* CH<sub>3</sub>CH<sub>2</sub>OH* on Mo(110) at an acac precoverage of 2.3 nm⁻², 1.75 nm² cell, acac: acetylacetonate: rev-vdW-DF2 (remark: the layer has a lower arrangement that the search missed) d<sub>min</sub>(O–Mo), adsorbate O to surface Mo 2.29 angstrom, internal C-H bond length of the adsorbate 1.10 angstrom, C–C bond length in the adsorbate 1.51 angstrom, internal C-O bond length of the adsorbate 1.46 angstrom, internal O-H bond length of the adsorbate 1.00 angstrom